Computed values

* rearranged amorphous Al2O3 with OH, then modified by adding 3.6 HCl per nm², recoil ejection of Cl from the surface, kick along the outward normal to the Cl atom, which has no covalent bonds to the surface and is outermost, 1.11 nm² cell at 0 K, one trajectory after a recoil of 6.957 eV: r2SCAN molecular dynamics (remark: a learned potential made the glass) displacement of Cl along the outward surface normal after 8.68 fs 0.53 angstrom, displacement of Cl along the outward surface normal after 17.68 fs 1.05 angstrom, displacement of Cl along the outward surface normal after 26.68 fs 1.55 angstrom, displacement of Cl along the outward surface normal after 35.68 fs 2.02 angstrom, displacement of Cl along the outward surface normal after 46.18 fs 2.53 angstrom, displacement of Cl along the outward surface normal after 56.68 fs 3.01 angstrom
* 2H-aluminum nitride, titanium–hydrogen complex (Ti(Al)–H(i)), spin magnetic moments of 1 and 0 μB in charge states +1 and 0, respectively, metastable in charge state 0: r2SCAN + one-dimensional multiphonon theory with HSE06 coupling (remark: one charge is never the lowest (negative U); a lower electronic state was found; such values missed their lab check badly, and real capture can be far faster) σ_n (direct multiphonon, 300 K, q = +1) 5.1e-14 cm²
* H/β-Si3N4(0001) (reconstructed, no other adsorbates, H coverage 18.7 nm⁻²), 1.50 nm² surface cell: RPBE//r2SCAN+rVV10 (remark: a rebuilt layer, which a real surface needn't reach) vacuum-level shift ΔE_vac from the unmodified surface, with the slab-interior potential as reference -1.18 eV
* hydroxylated monoclinic HfO2(-111), with 2.3 terminal OH and 2.3 bridging OH per nm², C atom (bonded to 3 H and C; one of 3 alike) of intact adsorbed tBuNH2, coverage 0.76 per nm²: r2SCAN ΔSCF on r2SCAN+rVV10 geometries (remark: not checked against measurements) core-level C 1s binding-energy shift (relative to C bonded to 3 H and C in gaseous tBuNH2) -0.19 eV, initial-state part of the C 1s shift (relative to C bonded to 3 H and C in gaseous tBuNH2) 0.76 eV, final-state (screening) part of the C 1s shift (relative to C bonded to 3 H and C in gaseous tBuNH2) -0.95 eV
* beta-gallium(III) oxide (C2/m, monoclinic), iron–tin complex (Fe(Ga)–Sn(Ga)), charge +1, spin 5/2, on the Ga site with 6 O at a mean 2.00 Å and the Ga site with 6 O at a mean 2.00 Å, about C1 symmetry, nucleus: Sn with 6 O at 2.01 to 2.10 Å, part of the defect, 3.19 Å from the atom with the most spin: r2SCAN on HSE06 geometries spin density integrated over the atom's Voronoi cell 0.001 electrons
* Al2O3-covered GaN(0001), O vacancy with added 2 H (charge +4; 1.7 Å into the amorphous Al2O3 from the interface at the Ga face (0001) of GaN; nearest its centre are O at 1.0 Å, Al at 1.4 Å and H at 2.0 Å) in a stack: PBEsol on HSE06 geometries (remark: atoms' shifts narrowly missed their lab check; one small model of the interface; the glass has partly ordered; includes a wider rearrangement of the stack; the passivant doesn't stay bonded at the defect) initial-state contribution to the defect-induced Al 2p binding-energy shift of an atom 3.6 Å from the defect's center 1.89 eV, initial-state contribution to the defect-induced O 1s binding-energy shift of an atom 3.7 Å from the defect's center 1.28 eV, initial-state contribution to the defect-induced O 1s binding-energy shift of an atom 3.8 Å from the defect's center 1.21 eV, initial-state contribution to the defect-induced Al 2p binding-energy shift of an atom 3.8 Å from the defect's center 1.41 eV, initial-state contribution to the defect-induced Al 2p binding-energy shift of an atom 3.9 Å from the defect's center 1.45 eV, initial-state contribution to the defect-induced O 1s binding-energy shift of an atom 3.9 Å from the defect's center 1.50 eV
* monoclinic zirconium dioxide (P21/c, monoclinic), scandium–tantalum complex (Sc(Zr)–Ta(Zr)), charge -1, spin 1/2, about C1 symmetry, nucleus: Zr with 7 O at 2.05 to 2.28 Å, 3.45 Å from the atom with the most spin: HSE06 hybrid DFT (remark: not checked against measurements) ⁹¹Zr nuclear quadrupole coupling constant (NQCC) -23.2 MHz, quadrupole asymmetry parameter 0.14
* a-In-Zn-O (cation ratio In:Zn = 1:1), O atom (bonded to 3 In; to 4 In without the defect; 3.43 Å from the defect) at interstitial H (charge -1; as a hydroxyl; nearest metals In at 2.5 Å, In at 2.5 Å, In at 2.7 Å, Zn at 2.8 Å and In at 2.9 Å): r2SCAN meta-GGA (remark: not checked against measurements; a learned potential made the glass; it may ionize in a larger cell; metals trap two of the electrons, and in HSE06 such forms are almost never as stable as charge +1; without the cell's charged background, about 0.2 eV higher per unit of positive charge; with the core hole its sign may differ) initial-state contribution to the O 1s binding energy shift from the average over O atoms in the defect-free film -0.60 eV, initial-state O 1s core-level binding energy shift relative to the same atom in the defect-free structure -0.17 eV
* adsorbed manganese cluster of 4 atoms on clean InP(110), lowest-energy isomer identified, without surface reaction: DFT (PBEsol) (remark: the same calculation in r2SCAN+rVV10 missed its lab check; an atom lies within the surface; the intact adatom is only metastable; rests on an intact structure that is metastable against reacting with the surface; its magnetic state differs between methods) E_b/n relative to isolated adatoms (positive = attractive) 0.84 eV, detachment energy of one atom to an isolated adatom 1.62 eV
* Cl-doped amorphous In-Ga-O (one Cl_O, In:Ga = 1:5), at the oxygen site whose three bonds to gallium measured 1.87, 1.91 and 1.92 Å before defect formation: HISS (remark: a learned potential made the glass; not checked against measurements; one site in one model; includes a lasting rearrangement of the glass) incorporation energy of ½Cl2 into the O vacancy (initial charge 0, final charge +1, Fermi energy at the CBM, negative if exothermic) -1.56 eV, incorporation energy of ½Cl2 into the O vacancy (initial charge +2, final charge +1, Fermi energy at the CBM, negative if exothermic) -1.90 eV
* O vacancy with added 2 F near the interface of SiO2 on Si(001) (model 3), z = 0.3 Å into Si, with z = 0 at interface 1: r2SCAN meta-GGA (remark: one site in one model; shallow levels aren't counted; includes a wider rearrangement of the stack) charge state stable for all Fermi levels in the Si band gap 0.00 e
* bare Ni(111), ordered monolayer of the alcohol C4H10O (R-OH → RO* + ½ H2, R = butyl), 3.85 molecules per nm², 1 per cell: rev-vdW-DF2 (remark: this kind of calculation missed its lab check; such changes were mostly too negative) work function shift ΔΦ on coating -1.73 eV
* V_N + H near the Si3N4/Si(001) interface, 0.3 Å from interface 1 on the amorphous Si3N4 side: HISS (remark: one site in one model; shallow levels aren't counted; the passivant doesn't stay bonded at the defect; the defect moves or rebonds away from this site; includes a wider rearrangement of the stack; its depth differs with its charge) equilibrium charge state at E_F = E_VBM of Si 2 e, equilibrium charge state at E_F = E_C in Si 0.00 e
* H3PO4-assisted Si-N hydrolysis step in aqueous etching of SiCN (modeled by the SiF3-NHCH3 cluster), with 3 extra explicit water molecules and 1 M etchant, via an associative route: ωB97M-V/SMD//B3LYP-D4 (remark: this method missed its lab check; ωB97M-V's Si-N barriers are far below those from measured etch rates) electronic part (gas phase) of the Gibbs activation barrier at 25 °C 3.9 kJ mol⁻¹, continuum solvation component of the Gibbs free energy barrier at 25 °C 86.6 kJ mol⁻¹, ΔZPE‡ at 25 °C -17.9 kJ mol⁻¹, finite-temperature enthalpy correction to the Gibbs free energy barrier (without ZPVE) at 25 °C 5.4 kJ mol⁻¹, entropic barrier −TΔS‡ at 25 °C -16.3 kJ mol⁻¹
* Ir (Fm-3m), cleavage through a sheet of interstitial H in the (100) plane, 27.08 H per nm² or 2 per primitive cell of the plane, neutral cell, cut between atomic planes 1.92 Å apart: r2SCAN meta-GGA (remark: not checked against measurements; the guests by themselves already part the crystal) change in rigid work of separation per H atom relative to the pure crystal -1.52 eV, maximum traction under rigid separation 0.81 GPa, peak traction change Δσ_max/σ_max,0 relative to the pure crystal -98.3 %
* bare (111)-oriented copper surface, O atom (bonded to C, and to 3 Cu of the surface) of intact adsorbed OCH3, surface concentration Γ = 1.14 nm⁻²: PBEsol ΔSCF on r2SCAN+rVV10 geometries (remark: not checked against measurements) work-function-corrected O 1s binding energy shift vs. O with 2 bonded H neighbours in H2O vapour (Φ of the adsorbate-free surface added) -3.84 eV
* orthorhombic rhodium silicide (Pnma, orthorhombic), vanadium interstitial defect: r2SCAN meta-GGA V Bader charge 0.92 e, V magnetic moment 0.98 μ_B, trace of the relaxation volume tensor 19.7 Å³, minimum V-Si distance 2.27 angstrom, minimum V-Rh distance 2.42 angstrom
* the reaction HCOOH* → CHOH* + O* on Ru(0001) precovered with 5.9 Cl per nm², 1.02 nm² cell: rev-vdW-DF2 (remark: not checked against measurements; an adsorbed state may be short-lived) reaction energy for separately adsorbed reactants and products 0.16 eV
* the aqueous cleavage of the Sn-O bond of Sn(OH)F2-OSn(OH)3 (a cluster model of SnO2) by HF, 3 further explicit waters, etchant at 1 mol/L, an alternative to the lowest path found, a path on which the metal first binds the new group: LC-ωPBE-D3(BJ)/SMD//B3LYP-D4 (remark: this method missed its lab check; the metal has fewer neighbors than in many solids, so may react far more easily than its film; the metal may hold too few waters; ωB97M-V's barriers on metals are below measured ones; forms with a further bridge, which can be much lower, were left out) ΔG‡ at 25 °C (maximum rise in G from the reactants or any prior minimum) 65.4 kJ mol⁻¹
* CH3CH2OH(ads) on Rh(111) at a preadsorbed hfac coverage of 1.3 nm⁻², 1.57 nm² cell, hfac: hexafluoroacetylacetonate: optB88-vdW//rev-vdW-DF2 (remark: the same calculation in rev-vdW-DF2 missed its lab check on clean surfaces; the clean surface's cell may differ in width) adsorption energy penalty vs. the clean surface (positive = weaker binding) -0.52 eV
* short-circuited W(110)/Hf0.5Zr0.5O2(001)/W(110) capacitor with a polar Pca2_1 film, 8-cation-layer film, cation-ordered, strained bcc W electrodes matching the film, abrupt single domain, cubic fluorite taken as zero polarization, Pt in place of W in the top electrode's first plane, the top interface at the tail of P: LDA on r2SCAN+rVV10 geometries (remark: not checked against measurements; an electrode reconstructed) E_⊥ in the film (normal to the film plane, negative if opposing P) -1.1 MV/cm
* pristine In0.5Ga0.5As (110) facet, C atom (bonded to H and 2 C) of intact adsorbed hexafluoroacetylacetone (enol), surface concentration Γ = 0.69 nm⁻²: r2SCAN ΔSCF on r2SCAN+rVV10 geometries (remark: its lab check passed, but had no case like this; the alloy is an ordered stand-in) C 1s BE (vs. E_vac of the adsorbate-free surface, one-point calibration to experiment) 289.16 eV
* rutile TiO2 supercell (16 formula units) with 1 C substituting for Ti, zero stress, space group Cm: r2SCAN+rVV10 (remark: not checked against measurements) O-projected weight of the valence band edge 0.97, Ti contribution to the conduction band minimum 0.95, O contribution to the conduction band minimum 0.05
* pristine GaAs (110) facet, intact adsorbed H2O, surface concentration Γ = 0.74 nm⁻²: r2SCAN on r2SCAN+rVV10 geometries ΔE_vac (adsorbate-covered minus adsorbate-free surface) -0.11 eV
* W(110)/wz-Al0.67Sc0.33N(0001)/W(110) heterostructure under short-circuit conditions, 8 cation planes thick, ordered alloy with zigzag chains of the rarer cation, bcc W strained to fit the film, abrupt single-domain model, with 1/3 N removed for each outermost cation at its top interface, polarized away from the top interface, planes counted from the interface that the polarization points away from: r2SCAN+rVV10 (remark: not checked against measurements) polar cation–anion offset (out of plane, cation plane no. 8) 0.55 angstrom
* orthorhombic silicon carbodiimide nitride (Aea2, orthorhombic), tantalum interstitial defect: DD-RSH-CAM (remark: a lower state may be missing; a charge may not be stable; a further charge may be stable; the carriers may be the host's own; this method missed its lab check) lower limit of the stable charge states -4 e
* amorphous In-Ga-Zn-O (In:Ga:Zn = 2:1:3), In atom (bonded to 6 O; 2.65 Å from the defect) at interstitial H (charge +1; as a hydroxyl; nearest metals Zn at 2.3 Å, Ga at 2.5 Å, Ga at 2.6 Å, In at 2.6 Å and In at 2.9 Å): r2SCAN meta-GGA (remark: such values missed their lab check, which had only other elements; a learned potential made the glass) nuclear quadrupole interaction constant C_Q(¹¹⁵In) 213 MHz, η (EFG) 0.23
* Si–H bond breaking in the silicon cluster model Si(SiH3)(OH)2–H by the OH⁻ anion and N(CH3)4⁺ cation in aqueous solution, 3 additional explicit water molecules, 1 M preassociated etchant, associative pathway: r2SCAN-D4/SMD//B3LYP-D4 (remark: this method missed its lab check) ΔG of the reactant complex vs. separated reactants (25 °C) -22.8 kJ mol⁻¹, G(adduct intermediate) − G(separated reactants) at 25 °C 3.3 kJ mol⁻¹, relative Gibbs energy of TS2 (Si-H cleavage and H transfer, 25 °C, separated reactants = 0) 21.9 kJ mol⁻¹, relative Gibbs energy of the post-reaction complex (25 °C, separated reactants as zero) -114.5 kJ mol⁻¹
* B1 magnesia, cobalt replacing magnesium, spin magnetic moments of 2 and 3 μB in charge states +1 and 0, respectively, metastable in charge state +1: HISS (remark: a lower electronic state was found; this method missed its lab check) (+1/0) thermodynamic transition level above the valence band edge 1.70 eV, (+1/0) thermodynamic transition level below the conduction band edge 6.11 eV
* bare (111)-oriented aluminum surface, ordered monolayer of the carboxylic acid C12H22O2 (R-COOH → RCOO* + ½ H2, R = undec-10-enyl), Γ = 4.15 molecules nm⁻², 2/cell: rev-vdW-DF2 number of gauche defects in the chains 0 per cell, ⟨N_bonds⟩ (molecule–surface) 2 per molecule, average O(molecule)–Al(surface) bond distance 1.93 angstrom
* model 2 of an O vacancy with added 2 F near the a-SiO2/a-InGaZnO4 interface, 1.2 Å from interface 1 on the amorphous InGaZnO4 side: HSE06 hybrid DFT (remark: one site in one model; the defect moves or rebonds away from this site; a nearby site is lower; a lower state of another sort isn't counted; a lower structure may be missing; not checked against measurements) binding energy (positive if bound) relative to 2 separate atoms of interstitial F 7.0 Å into the amorphous InGaZnO4, Fermi level at the VBM of amorphous InGaZnO4 2.04 eV
* gas-phase reaction In(CH3)(NH2)2 + NH3 → In(NH2)3 + CH4: PW6B95-D3(BJ)//ωB97X-D3(BJ) enthalpy of reaction at 298 K -22.4 kJ mol⁻¹